Simulation summary

* gas-phase abstraction MoO2(acac)2 + H → MoO2(CH3C(O)CHC(CH2)O)(acac) + H2, acac: acetylacetonate: ωB97M-V//ωB97X-D3(BJ) Eckart tunneling factor at the highest transition state (100 °C) 4.4, Eckart tunneling factor at the highest transition state (200 °C) 2.4, Eckart tunneling factor at the highest transition state (300 °C) 1.8, Eckart tunneling factor at the highest transition state (400 °C) 1.6
* an adlayer of atomic Zn on Ni(111), 0.85 nm² cell: harmonic free energies on RPBE//rev-vdW-DF2 (remark: not checked against measurements; rough, and ignores reactions) equilibrium coverage (200 °C, under 10 Pa of Zn) 14.2 per nm², equilibrium coverage (300 °C, under 10 Pa of Zn) 14.2 per nm², equilibrium coverage (400 °C, under 10 Pa of Zn) 0.0 per nm²
* SMoSe/SeMoS bilayer of Janus MoSSe in the AbA BcB configuration, site order bottom to top, uppercase = anion, symmetric double-gate doping, Tel = 300 K, fixed ions, ΔV = V_vac(top) − V_vac(bottom), each extrapolated to the midplane of the outermost atoms: LDA (remark: the same calculation in r2SCAN+rVV10 missed its lab check) electrostatic potential step with 3×10¹³ holes per cm² -30.9 mV, electrostatic potential step with 1×10¹³ holes per cm² -42.7 mV, electrostatic potential step with 0.3×10¹³ holes per cm² -48.1 mV, electrostatic potential step with no carriers -50.7 mV, electrostatic potential step with 0.3×10¹³ electrons per cm² -47.8 mV, electrostatic potential step with 1×10¹³ electrons per cm² -41.6 mV
* underdense amorphous InGaZnO4 of density 4.75 g/cm³, O atom (neighbours Zn at 1.90 Å (which has 4 O), In at 2.07 Å (4 O), In at 2.15 Å (5 O); 2.91 Å from the defect) at an O vacancy holding two H (charge 0; as two H on metals; the missing O was bonded to 2 In and 1 Ga; nearest metals Ga at 1.9 Å, In at 2.3 Å, In at 2.3 Å, In at 3.5 Å and Zn at 4.0 Å): LAK ΔSCF on r²SCAN geometries (remark: not checked against measurements; a learned potential made the glass) core-level O 1s binding-energy shift (relative to its element's mean in the defect-free film) -0.26 eV